Calculated properties

Within HSE06, HgMgTe2 (I-42d) is found to have a calculated direct band gap of 1.63 eV and a calculated band gap with SOC of 1.35 eV.
La3IrO6 (P21/c) was studied in HSE06, where its average volume per atom equals 14.6 Å³/atom.